DFT results

We ran GGA-PBEsol on the (100) surface plane of monoclinic Co6Pd (C2/m) (3.9 Å thick film) and found that its mean distance to the nearest neighbour is 2.325 Å, its distance between the film's outermost nuclei is 3.052 Å and its shortest distance between two atoms is 2.278 Å.
When the (11-20) surface plane of trigonal nickel disilicide (P-3m1) (4.3 Å thick film) is calculated with GGA-PBEsol, the mean distance to the nearest neighbour is 2.265 Å, the distance between the film's outermost nuclei is 2.653 Å and the shortest distance between two atoms is 2.245 Å.